* BaSn2Te3 (Pmc21), (110) surface, 12.3 Å film: DFT-PBEsol electron affinity χ 4.19 eV
* C40 CrSi2, Co replacing Si (CoSi), 1 of 18 replaced: TM total magnetization of the cell 2.997 Bohr magnetons, largest atomic spin magnetic moment 0.966 Bohr magnetons